compound	system	method	remark	transition level above valence band of β-Ga2O3 (+2/+1) [eV]
an O vacancy near the interface of amorphous Al2O3 on β-Ga2O3(-201)	3.4 Å into the amorphous Al2O3 from interface 2, at a site bonded to 3 Al	TASK	one site in one model; a metastable level in HSE06; a nearby site is lower; a lower state of another sort isn't counted; a lower structure may be missing; the same calculation in HSE06 missed its lab check	4.10